DFT results

r2SCAN+rVV10 predicts that Tl₃Ce₃PaSe₈ in #166 has a formation energy of -1.57 eV per atom.